Formula & Space group & Case & Theory & Remark & γ-surface energy at the full slip vector, atoms relaxed only perpendicular to the slip plane [mJ/m²] \\
\hline
NiGa & Pm-3m & slip by 1/2[1-11] on the (110) plane & RPBE on r²SCAN geometries & not checked against measurements & 422 \\
IrAl & Pm-3m & slip by 1/2[1-11] on (110), under 3% tensile strain along the plane's normal, counting the work against that constant stress & RPBE on r²SCAN geometries & not checked against measurements & 779 \\
rhodium aluminide & Pm-3m & slip by 1/2[1-11] on the (110) plane & LDA on r²SCAN geometries & not checked against measurements & 1322 \\